Simulation summary

According to GGA-PBEsol, As1 Ba2 In2 P3 Sr1 (space group Cm, monoclinic) has an energy of mixing from Ba2SrIn2As4 and Ba2SrIn2P4 in the C2/m structure of 4.682 meV/atom.
According to r2SCAN0, As2 Ba2 In2 P2 Sr1 (space group Cm, monoclinic) (remark: doubtful: it includes the strain energy of another functional's geometry) has an energy of mixing from Ba2SrIn2As4 and Ba2SrIn2P4 in the C2/m structure of 3.322 meV/atom.